Simulation summary

Formula  Case  Functional  Remark  Ionization potential [eV]
ordered Sn₀.₅Ge₀.₅Se  sheet, uniaxial Δa/a0 = +1%, with a the shortest lattice vector  rev-vdW-DF2  doubtful: the k-points may have missed a band edge, or a crossing of bands  5.0
Bi5SbSe9  sheet  PBE  -  5.8
GeSe  sheet, -0.8% uniaxial strain in its plane, at right angles to a shortest lattice vector  PBE  doubtful  6.1
As₂Se₃ (arsenic selenide)  sheet  PBEsol  -  5.3